DFT results

MACE-MPA-0 (machine-learned potential) predicts that monoclinic GaB4AsSb4 in Cm has a min. optical phonon freq. at Γ (imag. as negative) of 63.36 1/cm.
GLLB-SC predicts that orthorhombic PtBaO3 in Cmcm has a hole eff. mass (directional harmonic avg.) of 1.912 m_e.
rVV10 predicts that cubic PbRhTiLi in F-43m (fixed LiZrRhPb cell) has a Hill-averaged Poisson ratio of 0.356, an isotropic aggregate VP of 3.568 km/s, a shear sound speed (polycrystalline) of 1.688 km/s and a Debye temperature from elastic wave velocities of 215.5 K.
r²SCAN gives tetragonal InHg2LiSe2S2 in P-4 (+2% biaxial strain in (001), no Poisson relaxation) an electron band mass of 0.13 m_e.
GGA-PBEsol gives rhombohedral MgGaInO4 in R3m a static k value of 10.
WC predicts that tetragonal ordered In0.5Al0.5Se in I-42d (under an applied pressure of 1 GPa) has a hole eff. mass (directional harmonic avg.) of 0.430 m_e.
PET-MAD-S 1.6+D3(BJ) (machine-learned potential) predicts that monoclinic PbSrBa2S4 in P2/m (fixed Ba2SrCaS4 cell) has a bulk elastic modulus of 57 GPa.
HSE06+D3(BJ) gives triclinic C2H18CdN2O12S2 in P-1 (under an applied pressure of 1 GPa) an electron band mass of 0.81 m_e.
DFT-LDA predicts that CHN5O3 in Cc (-1.6% uniaxial strain along [001]) has a hole eff. mass (directional harmonic avg.) of 4.089 m_e.
r²SCAN predicts that rhombohedral Sn7S5SeTe in R3m (remark: doubtful: the gap is so narrow that the bands may be inverted) has an electron band mass of 0.15 m_e.
r²SCAN predicts that monoclinic LaNa2SbSe4 in P2/m has a volume of 27 Å³ per atom.
GGA-PBEsol predicts that hexagonal HfO in P-62m (ε_[11-20] = -1%, uniaxial) has a volume of 12 Å³ per atom.
PET-MAD-S 1.6 (machine-learned potential) predicts that Ni2Cu2Al3 in I4mm (-2.4% biaxial strain in the (001) plane) has a volume of 12 Å³ per atom.
AM05 gives monoclinic ordered Sr0.5Ca0.5LaAgSe3 in Pm (remark: doubtful: it includes the strain energy of another functional's geometry) a heat of formation of -1.6 eV/atom.
r²SCAN gives rhombohedral FeLa2Te in R-3m a bulk elastic modulus of 43 GPa.
r²SCAN gives Zr6IrSb2 in P-62m (+2.4% biaxial strain in the (0001) plane) an electronic DOS in a window of about ±0.2 eV centered on the Fermi energy of 0.599 states/eV per atom, a strain energy Es of 17.34 meV per atom and a mean biaxial stress (tension positive) of 5.368 GPa.
DFT-LDA predicts that cubic AlRhFeHf in F-43m has a volume of 14 Å³ per atom.
HSEsol predicts that BaAu3Cu2 in P6/mmm (on the lattice of BaPt3Cu2) has a bulk elastic modulus of 157 GPa.
r²SCAN gives Ca2Au4GaGe3 in P-4m2 (+0.5% uniaxial strain along [001]) a unit-cell edge length a of 4.311 Å, a c-axis lattice parameter of 10.96 Å, a D_calc of 9.417 g/cm3, an average nearest-neighbor distance of 2.699 Å, a minimum first-shell coordination distance d_min of Ca of 3.264 Å and a first-shell Ca bond distance (max.) of 3.557 Å.
PBEsol+DMFT gives tetragonal Al5Ni3PtCo in P4mm (P4mm-type order, 18% pairs of dissimilar atoms) a largest persistent d-electron local moment in the paramagnet of 0.187 μ_B, a largest equal-time local magnetic moment of any d shell of 1.323 μ_B and a quasiparticle mass enhancement of 1.182.
AM05 predicts that trigonal Ni5Al4Ru in P3m1 has an electronic DOS in a window of about ±0.2 eV centered on the Fermi energy of 1.107 states/eV per atom, a spin polarization near EF of -40.34 % and a maximum site-projected spin moment of 0.618 μ_B.
r²SCAN gives rhombohedral In7NAs6 in R3m (+1.6% biaxial strain parallel to (0001)) a volume of 27 Å³ per atom.
r²SCAN predicts that orthorhombic Ag2V in Cmcm has a magnetization M of 0.0 μ_B/atom.
r²SCAN predicts that Hf3TiC2S2 in P-3m1 (+2.4% biaxial strain in the (0001) plane, other dimensions held) has an average nearest-neighbor distance of 2.381 Å, a minimum first-shell coordination distance d_min of Ti of 2.236 Å and a first-shell Ti bond distance (max.) of 2.236 Å.
r²SCAN+rVV10 gives cubic AlFeRuTa in F-43m an electron band mass of 0.24 m_e.
r²SCAN predicts that SbS in P63/mmc has a volume of 23 Å³ per atom.
r²SCAN gives AuCo2InSn4 in P-3m1 a D_calc of 9.242 g/cm3, an average nearest-neighbor distance of 2.616 Å, a unit-cell edge length a of 4.206 Å, a c-axis lattice parameter of 10.61 Å and a ⟨d⟩ from the Co site to its 8 NNs of 2.631 Å.
SevenNet-l3i5 (machine-learned potential) gives tetragonal SnCu4Sb in P4mm a volume of 16 Å³ per atom.
PET-OMAD-S (machine-learned potential) predicts that trigonal GeSi11 in P31m has a volume of 20 Å³ per atom.
rVV10 predicts that monoclinic C18H19F2FeN6O3S2 in Cc (remark: doubtful) has a unit-cell edge length a of 8.890 Å, a lattice constant b of 20.58 Å and a c-axis lattice parameter of 11.40 Å.
mBEEF predicts that Ta3WAl12 in Immm (+3% biaxial strain in the (001) plane, other dimensions held) has an electronic DOS in a window of about ±0.4 eV centered on the Fermi energy of 0.298 states/eV per atom.
AM05 gives cubic AgCr2Se4 in Fd-3m (tetrahedral spin order) a magnetization M of 0.0 μ_B/atom.